{"formula": "CoNiAgCu", "sg": "Pmm2", "case": "+0.5% uniaxial strain along [001]", "xc": "DFT (LDA)", "density of states within about 0.2 eV of the Fermi energy [states/eV per atom]": 1.143, "average Fermi velocity [10⁵ m/s]": 2.378, "spin polarization around the Fermi energy [%]": -64.41, "highest spin moment of any atom [μB]": 1.549, "magnetocrystalline anisotropy energy E_MCA (positive favors an easy axis) [meV per atom]": 0.068, "MCA energy density (+ easy axis, − easy plane) [MJ/m³]": 0.921}